V_O near the interface of amorphous HfO2 deposited on monolayer WS2, a-HfO2 side, 3.2 Å from interface 1, site with 3 Hf nearest neighbors by r2SCAN+rVV10 (remark: one site in one model; shallow levels aren't counted; a lower structure may be missing) => ground-state charge for an electron chemical potential at the VBM of monolayer WS2 2 e, lowest-energy charge state when the Fermi level is at the conduction band edge of the WS2 monolayer 1 e